Computed values

Formula  Space group  Case  Method  Remark  Result
(1 1 2) tetragonal PbInPdRhBa surface  P4/nmm  -  RPBE  -  ΔE_ads of undissociated CO2 at the RPBE level -0.89 eV
tetragonal GaCu2BTe4  I-4  -  DD-RSH-CAM with spin-orbit coupling  -  calculated excess of the smallest direct bandgap over the fundamental bandgap at the DD-RSH-CAM level 0.47 eV
CdZnP4  P41  (112) surface  DFT (r2SCAN)  may be polar  surface energy γ 0.8 J/m^2
BaCa4Te5  C2/m  -  r²SCAN+rVV10  -  crystal density 4.55 g/cm^3; formation energy with respect to competing phases 26 meV/atom; cohesive energy 4.30 eV atom⁻¹
triclinic Ba3PtV4P8O32  P1  -  r²SCAN+U  -  bulk modulus B0 63 GPa
PbNiO3  R-3  -  hybrid DFT (HSE06)  the magnetic order is undecided  maximum local magnetic moment 1.72 μB; Js 0.00 T; FM stabilisation energy against the most favourable competing order 0.0 meV per magnetic atom
(0 1 0) monoclinic V2Nb4CrSiO20 surface  Pm  -  r²SCAN+rVV10  a learned potential puts a cut that couldn't be used 0.21 J/m² lower  E_vac − E_CBM (semilocal DFT) 6.81 eV; E_vac − E_VBM (semilocal DFT) 8.65 eV
YbHf7O6N6  Pa-3  neutral N vacancy  DFT (r2SCAN)  -  change in net magnetic moment per vacancy 0.00 μB
orthorhombic platinum molybdenum sulfide (PtMo17S36)  Amm2  -  HSE06+D3  -  crystal density 5.48 g/cm^3; formation energy with respect to competing phases 79 meV/atom
trigonal ZnCaLiSiC6  P-3m1  -  DFT (r2SCAN)  -  shear modulus G 72 GPa; Young's modulus E 176 GPa
SbO2(OH)·H2O  Pc  -  r²SCAN+D4  -  bulk modulus B0 59 GPa
tetragonal HfSc2ZnSr2Ba2O8Te2  I-4m2  -  DFT (r2SCAN)  -  bulk modulus B0 92 GPa
tetragonal Al4InTl3Na4K4F24  P-42m  -  r²SCAN+rVV10  -  bulk modulus B0 58 GPa
α-copper pyroarsenate  -  -  r²SCAN+U  -  maximum local magnetic moment 0.75 μB; Js 0.00 T; FM stabilisation energy against the most favourable competing order -16 meV per magnetic atom
La4YAu2Bi  I4/mcm  neutral La vacancy  r²SCAN+rVV10  -  change in net magnetic moment per vacancy -1.38 μB
monoclinic Sn2SiS4  P2_1/c  -  r²SCAN+rVV10, with faces that a learned potential relaxed and DFT didn't  -  5 nm particle formation energy from slabs optimized with a machine learning potential rather than DFT -0.553 eV atom⁻¹